## clean (-111) face of HfO2 in the monoclinic phase, surface Hf atom (bonded to 6 O, and to N of the adsorbate; 0.8 Å below the adsorbate-free surface's top heavy atom) beside intact adsorbed SiH3(NiPr2), adsorbed at an areal density of 0.76/nm²
r2SCAN ΔSCF on r2SCAN+rVV10 geometries results
remark: its lab check passed, but had no case like this; at best metastable, as a reacted form is lower; less sure for a transition metal in a compound
core-level Hf 4f7/2 binding-energy shift (relative to the substrate's own line): -0.04 eV
initial-state part of the Hf 4f7/2 shift (relative to the substrate's own line): -0.02 eV
final-state (screening) part of the Hf 4f7/2 shift (relative to the substrate's own line): -0.02 eV